Calculated properties

Q: What does HSE06 give for the Cs3O4Re (100) surface in I-42m (slab thickness = 10.1 Å)?
A: The CBM depth below vacuum is 1.8 eV.

Q: What does r2SCAN give for a (100) film of Mo4Zr (roughly 7 Å in thickness, a {210} face of the cubic parent, outermost molybdenum substituted with niobium)?
A: The work function is 4.2 eV.